Calculated properties

Compound; Space group; System; Functional; Calculated band-gap energy [eV]
cadmium tantalum niobium oxide CdTaNbO₆; Cm; -; HSE; 5.01
Ti-Zn compound Ti₈Zn; I4/mmm; (001) facet, 3.9 Å thick film; GGA-PBEsol; 0.00
hafnium gallium nitride Hf₂GaN; R3̄m; -; GGA-PBEsol; 0.00
hafnium zirconium aluminum nitride HfZr₂AlN; Cmcm; -; HSE; 0.00